Formula	Space group	System	Functional	Remark	Result
orthorhombic CdHgSTe3Zn2	No. 38	-	rSCAN	-	direction-averaged hole mass m_h (harmonic mean) 0.166 m0
orthorhombic PdTi3	No. 63	-	HSE	-	mean atomic volume 16.4 Å³ per atom
CrAsSiO	P4/nmm	-	GGA-PBEsol	-	enthalpy of formation -0.44 eV per atom
monoclinic Al5CuPt2	No. 6	-	SCAN	doubtful: it includes the strain energy of another functional's geometry	enthalpy of formation -0.67 eV per atom
tetragonal CaGe2Rh2Sr	No. 99	-	MS1	doubtful: it includes the strain energy of another functional's geometry	enthalpy of formation -0.75 eV per atom
trigonal AlBP2	No. 156	on the lattice of GaBP2	GGA-PBEsol	-	wavenumber of the lowest-lying optical phonon at the Brillouin zone centre (negative if imaginary) 67.41 cm⁻¹
BaWF6	P312	-	r²SCAN	-	crystallographic density D_x 4.686 g/cm³; avg. NN distance r_NN 2.047 angstrom; a-axis length 5.654 angstrom; c lattice constant 5.571 angstrom; mean Ba-site bond distance (CN = 6) 2.603 angstrom
orthorhombic Ga2InZn	No. 47	-	HSE	-	calculated bandgap energy 0.00 eV
tetragonal AlBe2CuTe4	No. 121	at 4.5 GPa	vdW-DF2	-	mean atomic volume 25.1 Å³ per atom
MgPbSn4S6	P2/m	-	MACE-MPA-0 (machine-learned potential)	-	mean atomic volume 24.4 Å³ per atom
Na4Hg4Te3Se	Cm	-	r²SCAN	-	average ε_∞ 6.626; n_∞ (orientational average) 2.574
cubic GaIrMgTi	No. 216	+2% uniaxial strain along [111]	SevenNet-l3i5 (machine-learned potential)	-	mean atomic volume 15.1 Å³ per atom